Computed values

At the r²SCAN level, CaMg(PO$_{4}$)F (#15) shows a magnetic moment of 0.00 μB/atom.
According to HSE06, LaAgTiO$_{4}$ (#129) has a magnetic moment of 0.00 μB/atom.
At the r²SCAN+U level, Mn$_{2}$(PO$_{4}$)F (#15) shows a magnetic moment of 0.00 μB/atom.
According to rev-vdW-DF2, Sb$_{2}$Te$_{2}$S (#166) has a magnetic moment of 0.00 μB/atom.
At the r²SCAN level, Y$_{2}$AlGe$_{3}$ (#62) shows a magnetic moment of 0.00 μB/atom.
According to r²SCAN+rVV10, Cu$_{2}$GeSeS$_{2}$ (#9) has a magnetic moment of 0.00 μB/atom.
According to r²SCAN+U, RbNa2CrO4 (I-42m) has a magnetic moment of 0.00 μB/atom.
According to r²SCAN+rVV10, TlCoTe$_{2}$ (#164) has a magnetic moment of 0.00 μB/atom.